Computed values

Crystal, Symmetry, Theory, Cell volume per atom [Å3/atom]
Sr2Ca3Bi2O2, P-4m2, mBEEF, 27
AgCrHf, "P4/nmm, no. 129", mBEEF, 16